Simulation summary

TaInMg2O6 [R3] by DFT (r2SCAN) => density 6.53 g cm⁻³, energy relative to competing phases 21 meV atom⁻¹, cohesive energy (E_coh) 5.85 eV/atom
Ba2PdH4 [Pnma] by DFT (r2SCAN) => density 5.40 g cm⁻³, energy relative to competing phases -18 meV atom⁻¹, cohesive energy (E_coh) 3.13 eV/atom
Pb3IF5 [Cmcm] by DFT (PBE) => atomic volume 21 Å3/atom
PdIn [Pm-3m] by DFT (r2SCAN) => density 10.53 g cm⁻³, energy relative to competing phases 6 meV atom⁻¹, cohesive energy (E_coh) 3.82 eV/atom, Fermi-level density of states 0.31 per eV per atom
Rh6Si2B [P-62m] by DFT (r2SCAN) => ΔHf -0.5 eV/atom
Sr3BiO3Br3 [P31m] by HSEsol => ΔHf -2.0 eV/atom
SnCu2Br6 [C2] by r²SCAN+rVV10 => magnetization M 0.0 Bohr magnetons per atom
Mo5Cs3S10Cl3 [P21] by r²SCAN+rVV10 => ΔHf -1.3 eV/atom
Sr3AsCl3 [Pm-3m] by HSEsol => magnetization M 0.0 Bohr magnetons per atom
scheelite-type VTmO4 by DFT (PBE) (remark: 4f moments left out) => magnetization M 0.0 Bohr magnetons per atom
BiPb3Cs3 [Cm] by DFT (r2SCAN) => density 5.73 g cm⁻³, cohesive energy (E_coh) 2.23 eV/atom
ZnBa4S5 [C2/m] by DFT (r2SCAN) => atomic volume 30 Å3/atom